Within r2SCAN+rVV10, SiMe3Cl adsorbed on bare bixbyite Y2O3(111) (non-dissociative adsorption, θ = 0.52 nm⁻²) (remark: at best metastable, as a reacted form is lower in r2SCAN+rVV10) is found to have a shortest bond from adsorbate Cl to surface Y of 3.10 Å, a largest change in Si-Cl bond length on adsorption of 0.099 Å and a largest change in Si-C bond length on adsorption of -0.013 Å.